DFT results

Compound, Space group, System, Functional, Remark, Result
"SiO2 on Si(001), model 2", -, "Si dangling bond (backed by three Si, a model of the Pb1 centre) with added H near the interface, 1.1 Å from interface 2 on the Si side", HSE06, one site in one model; shallow levels aren't counted; a lower structure may be missing, q for all EF within the Si band gap 0.00 e
Ni, #225, [111] tensile deformation with full transverse and shear relaxation, GGA-PBEsol, -, minimum eigenvalue of the acoustic tensor at 12.5% tensile strain 6.1 GPa
2H-AlN, -, "aluminum-site germanium next to aluminum-site lithium, charge +1, spin 1, about C1 symmetry, nucleus: Ge with 4 N at 1.82 to 1.89 Å, part of the defect, 5.01 Å from the atom with the most spin", DD-PBE0 on HSE06 geometries, the ground state is unsure, CQ(⁷³Ge) 23.5 MHz; N↑ − N↓ in the atom's Voronoi cell 0.000 electrons
HfZrO4, #7, "hafnium-site tungsten, polar orthorhombic phase, Hf and Zr in alternate (001) planes, charge -2, spin 1, about C1 symmetry, nucleus: Zr with 7 O at 2.06 to 2.33 Å and 1 W at 2.87 Å, 2.87 Å from the atom with the most spin", DD-PBE0 on HSE06 geometries, hardly checked against measurements for such a metal; this charge is never the stable one; the isotropic part lacks core polarization, Zr-91 spin-dipolar hyperfine constant A_dip (A∥ = A_iso + 2A_dip) 1.78 MHz